Calculated properties

amorphous InGaZnO4 with a low mass density of 5.24 g cm⁻³, In atom (neighbours O at 2.08, 2.10, 2.21, 2.23, 2.29 and 2.63 Å; nearest metal Zn at 2.89 Å), quenched sample no. 1, free of defects; r2SCAN ΔSCF (remark: not checked against measurements; a learned potential made the glass); core-level In 3d binding-energy shift (relative to its element's mean in the defect-free film): 0.48 eV
amorphous ternary oxide containing indium and gallium in a mole ratio of 1 to 1, metal with a share of the trapped electrons at an O vacancy (charge 0); LAK ΔSCF on r2SCAN geometries (remark: not checked against measurements; a learned potential made the glass; some sites may ionize in a larger cell; some sites aren't minima in HSE06; some sites include a lasting rearrangement of the glass); core-level In 3d binding-energy shift (relative to its element's mean in the defect-free film, mean over 17 sites where that is In): -0.34 eV; core-level In 3d binding-energy shift (relative to its element's mean in the defect-free film, lowest of 17 sites where that is In): -0.87 eV; core-level In 3d binding-energy shift (relative to its element's mean in the defect-free film, highest of 17 sites where that is In): 0.18 eV; scatter (1σ) of the core-level In 3d binding-energy shift (over 17 sites where that is In): 0.27 eV; core-level In 3d binding-energy shift (relative to its element's mean in the defect-free film, mean over the 12 sites where it's bonded to 4 O): -0.33 eV; core-level In 3d binding-energy shift (relative to its element's mean in the defect-free film, mean over the 3 sites where it's bonded to 5 O): -0.46 eV
amorphous ternary oxide containing indium and gallium in a mole ratio of 1 to 5, metal with a share of the trapped electrons at an O vacancy (charge 0); LAK ΔSCF on r2SCAN geometries (remark: not checked against measurements; a learned potential made the glass); core-level In 3d binding-energy shift (relative to its element's mean in the defect-free film, mean over 4 sites where that is In): -0.41 eV; core-level In 3d binding-energy shift (relative to its element's mean in the defect-free film, lowest of 4 sites where that is In): -0.71 eV; core-level In 3d binding-energy shift (relative to its element's mean in the defect-free film, highest of 4 sites where that is In): -0.03 eV; scatter (1σ) of the core-level In 3d binding-energy shift (over 4 sites where that is In): 0.28 eV
amorphous ternary oxide containing indium and gallium in a mole ratio of 3 to 1, In atom (neighbours O at 2.12, 2.13, 2.27 and 2.34 Å; H at 1.69 Å; nearest metal In at 3.23 Å; 1.69 Å from the defect) at interstitial H (charge -1; as H on metal; nearest metals In at 1.7 Å, Ga at 2.3 Å, In at 3.0 Å, Ga at 3.2 Å and Ga at 3.2 Å); LAK ΔSCF on r2SCAN geometries (remark: not checked against measurements; a learned potential made the glass; the structure isn't a minimum in HSE06; usually not the lowest form at this charge; includes a lasting rearrangement of the glass; without the cell's charged background, about 0.2 eV higher per unit of positive charge); core-level In 3d binding-energy shift (relative to its element's mean in the defect-free film): 0.05 eV
non-crystalline In2O3, In atom (with a share of the trapped electrons; neighbours O at 2.14, 2.15, 2.17, 2.18 and 2.27 Å; nearest metal In at 3.12 Å; 2.39 Å from the defect) at an O vacancy (charge 0; the missing O was bonded to 3 In; nearest metals In at 1.9 Å, In at 2.4 Å, In at 3.1 Å, In at 3.7 Å and In at 3.8 Å); LAK ΔSCF on r2SCAN geometries (remark: not checked against measurements; a learned potential made the glass; the structure isn't a minimum in HSE06; it may ionize in a larger cell; includes a lasting rearrangement of the glass); core-level In 3d binding-energy shift (relative to its element's mean in the defect-free film): -0.18 eV
a-In–Ga–Zn–O with cation ratio In:Ga:Zn = 10:1:1, In atom (neighbours O at 2.04, 2.13, 2.19 and 2.38 Å; H at 1.73 Å; nearest metal Zn at 3.15 Å; 1.73 Å from the defect) at interstitial H (charge -1; as H on metal; nearest metals In at 1.7 Å, In at 2.2 Å, Zn at 2.3 Å, Zn at 3.4 Å and In at 3.5 Å); r2SCAN ΔSCF (remark: not checked against measurements; a learned potential made the glass; usually not the lowest form at this charge; includes a lasting rearrangement of the glass; without the cell's charged background, about 0.2 eV higher per unit of positive charge); core-level In 3d binding-energy shift (relative to its element's mean in the defect-free film): 0.20 eV
a-In–Ga–Zn–O with cation ratio In:Ga:Zn = 3:1:2, In atom (with a share of the trapped electrons; neighbours O at 2.24, 2.24, 2.26, 2.26 and 2.30 Å; nearest metal In at 3.07 Å; 1.87 Å from the defect) at an O vacancy (charge 0; the missing O was bonded to 3 In; nearest metals In at 1.3 Å, In at 1.9 Å, In at 2.6 Å, In at 3.6 Å and Zn at 3.8 Å); LAK ΔSCF on r2SCAN geometries (remark: not checked against measurements; a learned potential made the glass); core-level In 3d binding-energy shift (relative to its element's mean in the defect-free film): -0.22 eV